DFT (PBEsol) predicts that a (110)-oriented surface of NbP (I41md, #109) (t_film = 3.5 Å) has a work function of 4.3 eV.